First-principles data

Compound & Symmetry & Case & Functional & Remark & Result & experiment \\
\hline
Sc4BiS2 & P21/m, monoclinic & neutral Sc vacancy (4-fold site), 28-atom simulation cell, with respect to the elemental phases & DFT-HSE06 & doubtful: it includes the strain energy of another functional's geometry & defect formation energy 1.34 eV & - \\
Hf4NiAl & P4/mcc & - & SOGGA & - & density of states within about 0.4 eV of the Fermi level 1.216 states/eV per atom & - \\
Pd4Ag & R-3m & neutral Pd vacancy (next to 3 Ag and 9 Pd), 35-atom cell, Pd-rich & DFT-HSE06 & doubtful: it includes the strain energy of another functional's geometry & defect formation energy 1.28 eV & - \\
FeIr2Rh(100) surface & I-4m2, tetragonal & d_slab = 7.5 Å & DFT-r2SCAN & - & work function 5.01 eV & - \\
Cu3PtCo4O8 & R-3m, rhombohedral & - & PET-OMAD-S (machine-learned potential) & - & volume 9.7 Å³/atom & - \\
ordered Hf0.5Zr0.5N & P-6m2, hexagonal & - & MACE-MPA-0 (machine-learned potential) & - & volume 12.0 Å³/atom & - \\
stannite Cu2CdSnS4 & I-42m & - & sX-LDA & doubtful & calculated widest gap near the Fermi level 1.191 eV & band gap = 1.38 eV (tetragonal) \\
CaPtO3 & P6322, hexagonal & - & DFT-PBEsol & - & bulk modulus 106 GPa & - \\